{"formula": "bare Mo(110) versus amorphous Si₃N₄ with surface densities of 4.3 nm⁻² NH₂ and 4.3 nm⁻² NH", "case": "initial uptake of MoCl5 after the inhibitor pyrrole (100 Pa; a full layer wherever it stays), at 10 Pa precursor", "xc": "transition-state theory on optB88-vdW//r2SCAN+rVV10 (no better than guessing on published processes)", "remark": "r2SCAN+rVV10 missed its lab check on sticking probabilities; first steps on ideal surfaces, not a film's selectivity; one patch of a glass that a learned potential made; the slab has a lower form; this approach missed its lab check on selectivity; uptake on Mo(110) is rough; uptake on Si3N4 is rough", "log10 of the ratio of the uptake rate on Mo(110) to that on Si₃N₄ at 250 °C": 0.0}